According to HSE12s, the (010) surface of Mg2B (C2/m) (9.4 Å film) (remark: doubtful) has a density of states within about 0.2 eV of the Fermi level of 0.296 states/eV per atom. At the r²SCAN level, CoAl3 (P6_3/mmc) shows a density of states within about 0.2 eV of the Fermi level of 0.175 states/eV per atom. According to B3LYP, neutral O_{i} in Ga5AlN6 (Pmm2) (48-atom cell) has a calculated widest gap near the Fermi level of 3.750 eV and a calculated gap between filled and empty levels of 3.750 eV. At the HISS+SOC level, the SrZnGa (11-20) surface (P6_3/mmc) (6.8 Å film) (remark: doubtful: it includes the strain energy of another functional's geometry) shows a surface energy of 0.90 J/m2. According to r²SCAN, Zr6CuTe2 (P-62m) has a lattice constant a of 7.657 Å, a lattice constant c of 3.815 Å, a density of 7.424 g/cm³, a mean distance to the nearest neighbour of 2.839 Å and a shortest distance between two atoms of 2.647 Å. According to HSE06, the Fe2Hf3Si4 (010) surface (C2/m) (3.9 Å film) has a calculated band gap of 0.00 eV. According to PET-OMAD-S (machine-learned potential), Y8C2SeS3 (C2/m) has a volume of 22.5 Å³/atom. According to r2SCAN+D3(BJ), an atomically thin sheet of CaTlTeI (remark: doubtful) has an ionization potential of 6.27 eV.